DFT results

P diffusion along the (10-13)[1-210] symmetric tilt grain boundary in hcp Ru was studied in RPBE (remark: the same calculation in r2SCAN missed its lab check), where its segregation energy from its most stable site in bulk Ru (negative if bound) equals -1.03 eV.